DFT results

crystal; space group; experiment; method; remark; result
monoclinic KTl2NpBr6; P2_1/c; -; r2SCAN+rVV10; -; "distance to the next valence band of its spin 0.00 eV; distance to the valence top of the other spin 1.51 eV"
Pd8Ga2Al; C2/m; -; DFT (r2SCAN); -; "interband ε2 (0.5 eV) 87; interband ε2 (0.75 eV) 41; interband ε2 (1 eV) 29; interband ε2 (1.25 eV) 25; interband ε2 (1.5 eV) 20; interband ε2 (2 eV) 16"
orthorhombic Y6Ru5Pd; Immm; -; DFT (r2SCAN); -; "states at the Fermi level per eV per atom of its element (Y 4d) 0.38; states at the Fermi level per eV per atom of its element (Ru 4d) 0.49; states at the Fermi level per eV per atom of its element (Pd 4d) 0.15"
RbLuSe2; P63/mmc; -; r2SCAN+rVV10; -; "mean Bader basin volume (Rb) 27.8 Å³; mean Bader basin volume (Lu) 14.7 Å³; mean Bader basin volume (Se) 36.4 Å³"
monoclinic Na2YMoF8; P2/m; -; r2SCAN+U shifted to the HSE06 gap; -; "onset of direct absorption at 1 per μm 4.67 eV; calculated onset above band gap 0.57 eV; onset of direct absorption at 10 per μm 5.13 eV; direct absorption at 589 nm 0.00 per μm; efficiency of an ideal solar cell 0.5 μm thick by direct absorption 0.0 %"
trigonal Ti3Te4Se2; P3m1; -; r2SCAN+rVV10; -; "interband ε2 (0.5 eV) 9.3; interband ε2 (0.75 eV) 28; interband ε2 (1 eV) 23; interband ε2 (1.25 eV) 23; interband ε2 (1.5 eV) 14; interband ε2 (2 eV) 7.4"
monoclinic C10H8AuCl2N3O3; C2/c; -; r2SCAN+rVV10; -; "mean Bader basin volume (Au) 18.6 Å³; mean Bader basin volume (C) 9.9 Å³; mean Bader basin volume (O) 15.7 Å³; mean Bader basin volume (N) 9.1 Å³; mean Bader basin volume (H) 5.3 Å³; mean Bader basin volume (Cl) 30.0 Å³"
Nb3Ir5; Cmmm; -; DFT (r2SCAN); -; states at the Fermi level 0.62 per eV per atom
orthorhombic BaIn2PaCl8; Pmmm; -; r2SCAN+rVV10; -; "electron density of states mass 14 m_e; effective density of conduction states at 300 K 1.3e+21 per cm³; distance to the next conduction band of its spin 0.06 eV; hole mass 47 m_e; hole density of states mass 15 m_e; effective density of valence states at 300 K 1.5e+21 per cm³"
orthorhombic Ho2CrS4; Pca2_1; -; hybrid DFT (HSE06); 4f levels left out; calculated least direct gap 1.22 eV
tetragonal Rb2NpS4; I4/mmm; -; r2SCAN+rVV10; -; calculated band gap 0.44 eV
Y4Sb2TeSe; P2/m; -; r2SCAN+rVV10; -; "interband ε2 (3 eV) 8.3; interband ε2 (5 eV) 9.2"
tetragonal BaCuIn2Sn; I4mm; -; DFT (r2SCAN); -; "interband ε2 (0.5 eV) 31; interband ε2 (0.75 eV) 19; interband ε2 (1 eV) 13; interband ε2 (1.25 eV) 20; interband ε2 (1.5 eV) 23; interband ε2 (2 eV) 26"
monoclinic AuSn4Sb2; C2/m; -; r2SCAN+rVV10; -; "states at the Fermi level per eV per atom of its element (Au 5d) 0.092; states at the Fermi level per eV per atom of its element (Sn 5s) 0.068; states at the Fermi level per eV per atom of its element (Sn 5p) 0.36; states at the Fermi level per eV per atom of its element (Sb 5s) 0.039; states at the Fermi level per eV per atom of its element (Sb 5p) 0.18"
triclinic CaMn2(P2O7)2; P1; -; r2SCAN+U; -; "shear modulus 24.6 GPa; Young's modulus 63.3 GPa; Poisson ratio 0.29; density 2.75 g/cm³; hydrostatic bulk modulus 45.9 GPa; universal anisotropy index 1.6"
Ba2Mg2Sb3; C2/m; -; r2SCAN+rVV10; -; "gap slope with pressure -14.9 meV/GPa; calculated gap slope with log volume 0.56 eV; calculated least direct gap slope with log volume 0.39 eV; hydrostatic bulk modulus 37.9 GPa"
YNiPuO6; P-31c; -; r2SCAN+U; -; "field gradient Vzz (Y) -3.17 ×10²¹ V/m²; field gradient's asymmetry (Y) 0.00; field gradient Vzz (Ni) -0.82 ×10²¹ V/m²; field gradient's asymmetry (Ni) 0.00; quadrupole coupling size (Ni) 3.23 MHz; highest NQR line (Ni) 1.61 MHz"
monoclinic K5AuBr4; C2/m; -; r2SCAN+rVV10; -; mean electron mass 0.98 m_e
rhombohedral CsTl2LaF6; R3; -; hybrid DFT (HSE06); -; calculated band gap 5.47 eV
orthorhombic La2PtCu3; Pmm2; -; DFT (r2SCAN); -; "width of hyperbolic range 0.00 eV; mean interband ε2 from 800 to 2500 nm 38"
rhombohedral NaTlI2; R-3m; -; r2SCAN+rVV10 shifted to the HSE06 gap; -; "onset of direct absorption at 1 per μm 3.73 eV; calculated onset above band gap 0.44 eV; onset of direct absorption at 10 per μm 4.24 eV; direct absorption at 589 nm 0.00 per μm; efficiency of an ideal solar cell 0.5 μm thick by direct absorption 0.7 %"
tetragonal ScHf5Si4; P4/m; -; DFT (r2SCAN); -; calculated band gap with spin-orbit coupling 0.00 eV
rhombohedral La2GeS; R-3m; -; r2SCAN+rVV10; -; volume 28.2 Å³/atom
angelellite (Fe4O3(AsO4)2); P-1; -; r2SCAN+U; -; calculated band gap 2.40 eV
orthorhombic K2CuTaS4; Fddd; -; r2SCAN+rVV10; -; "hole mass (along a) 1.1 m_e; hole mass (along b) 4.0 m_e; hole mass (along c) 21 m_e"
C12H12CaN2O8; P21/c; -; r2SCAN+rVV10; -; "bulk over shear modulus 2.05; longitudinal sound speed 4.53 km/s; transverse sound speed 2.46 km/s; mean sound speed 2.75 km/s; Debye temperature 386 K; minimum lattice thermal conductivity 1.2 W/(m K)"
Cs2Rb2ZnAs2; R-3m; -; r2SCAN+rVV10 shifted to the HSE06 gap; -; "refractive index at long wavelengths 2.28; electronic permittivity 5.22; refractive index at 589 nm 2.80; birefringence at long wavelengths 0.417; birefringence at 589 nm 0.709; onset of direct absorption at 1 per μm 2.12 eV"
monoclinic SrFeF4; C2/c; -; r2SCAN+U; -; "mean Bader basin volume (Sr) 16.1 Å³; mean Bader basin volume (Fe) 10.5 Å³; mean Bader basin volume (F) 14.9 Å³"
monoclinic Tl3ScPu2S6; C2/m; -; r2SCAN+rVV10; -; "band centre from the valence band top (filled shells, Pu 5f) -0.62 eV; electrons per atom (filled shells, S 3p) 4.6; band centre from the valence band top (filled shells, S 3p) -2.95 eV"
triclinic C15H10ClFO3S; P-1; -; r2SCAN+rVV10 shifted to the HSE06 gap; -; "refractive index at 589 nm (nearly perpendicular to the bc plane) 1.72; refractive index at 589 nm (at 20° from b) 1.83; refractive index at 589 nm (at 8° from c) 2.04"
monoclinic MgSn5; C2/m; -; DFT (r2SCAN); -; energy of formation 0.15 eV/atom
MoSi2; Pnma; MoSi2 (I4/mmm): formation enthalpy = -31.48 kcal/mol (298 K); DFT (r2SCAN); -; energy of formation -0.46 eV/atom